We ran r²SCAN+rVV10 on platinum diselenide (R-3m, no. 166) and found that its one-dimensional r.m.s. amplitude of vibration of platinum atoms at 0 K is 0.030 Å and its one-dimensional r.m.s. amplitude of vibration of selenium atoms at 0 K is 0.039 Å.
When C4 Mg3 O12 Sn1 (R32, no. 155) is calculated with r²SCAN (remark: has imaginary modes; without LO-TO splitting), the ω_max(Γ) is 1484 cm^-1.
When Cu3 Nb1 S1 Se3 (R3m, no. 160) is calculated with r²SCAN, the wavenumber of the most intense infrared band is 322 cm^-1, the IIR of the strongest band is 148 km/mol, the sum of IR intensities is 313 km/mol and the max. polar LO freq. is 423 cm^-1.
When Ba2 Cu2 O3 (C2/m, no. 12) is calculated with r²SCAN, the high-frequency edge of the phonon DOS is 802 cm^-1, the highest zone-center longitudinal optical phonon frequency is 802 cm^-1, the average phonon frequency is 228 cm^-1, the Debye temperature from the mean phonon frequency is 437 K, the largest phonon band gap is 269 cm^-1 and the zero-point energy is 42.4 meV/atom.